Simulation summary

formula	symmetry	case	method	average outward relaxation of the first-neighbor shell around the defect [Å]	greatest distance moved by any host atom [Å]
Bi3Sb3Se4S2	No. 156	neutral Sb-on-Se antisite defect (site 2 of 4), 36 atoms/cell	r2SCAN+D3(BJ)	0.009	0.152
ordered Sn0.125Ge0.875	No. 38	neutral Sn vacancy defect, 32 atoms/cell	r2SCAN	-0.336	0.571
MgZnGeO4	No. 74	neutral Mg vacancy defect, 28 atoms/cell	PBEsol	0.075	0.084
MgZnO2	P3m1	neutral Mg vacancy (site 3 of 3), 48-atom cell	PBEsol	0.237	0.256
Pb5S4Se	C2/m	neutral S-on-Pb antisite (next to 4 S and 2 Se), 30-atom cell	PBE	0.043	0.304
ScGaAl2O6	No. 146	neutral Sc vacancy defect, 40 atoms/cell	PBE	0.119	0.250
MgScGaO4	No. 74	neutral Mg vacancy defect, 28 atoms/cell	r2SCAN	0.164	0.202
Fe3Sn	No. 225	neutral Fe vacancy defect (next to 4 Fe and 4 Sn), 32 atoms/cell	PBEsol	-0.082	0.208
ordered Hf0.75Ti0.25O2	No. 21	neutral O vacancy defect (site 1 of 3), 36 atoms/cell	PBE	-0.016	0.110
MoB4	Immm	neutral Mo vacancy, 40-atom cell	PBEsol	-0.060	0.068
AgCuAl3	No. 156	neutral Al vacancy defect (12-fold site), 30 atoms/cell	r2SCAN	-0.042	0.122
CdP2	No. 33	neutral Cd vacancy defect, 24 atoms/cell	r2SCAN	-0.066	0.154
GeSb2Se4	R3m	neutral Ge vacancy, 28-atom cell	rev-vdW-DF2	-0.005	0.210
ordered MoSe1.5Te0.5	No. 156	neutral Mo vacancy defect (next to 3 Se and 3 Te), 24 atoms/cell	rev-vdW-DF2	-0.065	0.101
Mg4CdCuO6	No. 10	neutral O vacancy defect (site 4 of 4), 24 atoms/cell	LDA	0.175	0.224
LiIn	No. 221	neutral Li vacancy defect, 32 atoms/cell	PBEsol	-0.137	0.137
CdZn3S2Se2	No. 156	neutral Zn vacancy defect (site 1 of 3), 32 atoms/cell	PBEsol	-0.112	0.117
InGaZnO4	R3m	neutral Ga-on-Zn antisite, 28-atom cell	PBEsol	-0.095	0.098
TaPt3S2Se6	No. 6	neutral S vacancy defect (next to 3 Pt), 36 atoms/cell	PBE+D3(BJ)	-0.008	0.073
ordered Ti0.5Zr0.5N	No. 123	neutral Ti vacancy defect, 32 atoms/cell	PBE	0.125	0.126
C54-TiSi2	-	neutral Si vacancy defect, 36 atoms/cell	PBEsol	-0.026	0.112
ordered Sc0.5Al0.5N	No. 12	neutral N vacancy defect (next to 2 Al and 4 Sc), 24 atoms/cell	r2SCAN	0.036	0.117
Ga2AlAs3	No. 115	neutral As vacancy defect (site 3 of 3), 24 atoms/cell	PBEsol	-0.169	1.009
PdSeS	No. 14	neutral Se vacancy defect, 24 atoms/cell	rev-vdW-DF2	-0.234	0.629
LaRuSi	No. 129	neutral La vacancy defect, 24 atoms/cell	PBE	-0.016	0.052
Mg14SnSb	No. 38	neutral Sb-on-Mg antisite defect (site 4 of 7), 32 atoms/cell	PBEsol	-0.003	0.064
O3-NaCoO2	-	neutral Na vacancy defect, 28 atoms/cell	PBEsol	0.032	0.101
Mg2CdZn3Se6	No. 156	neutral Zn vacancy defect (site 1 of 3), 36 atoms/cell	PBEsol	-0.071	0.283
cubic perovskite BaMoO3	No. 221	neutral Mo vacancy defect, 40 atoms/cell	PBEsol	0.141	0.141
Li16Nb2N8O	No. 148	neutral Li vacancy defect (next to 5 Li and 4 N), 27 atoms/cell	PBE	-0.070	0.297
InGa3P3As	No. 156	neutral P vacancy defect (next to 1 Ga and 3 In), 32 atoms/cell	PBEsol	-0.189	0.341
TiSn2Se6	P-3m1	neutral Sn-on-Ti antisite, 36-atom cell	PBE+D3(BJ)	0.130	0.133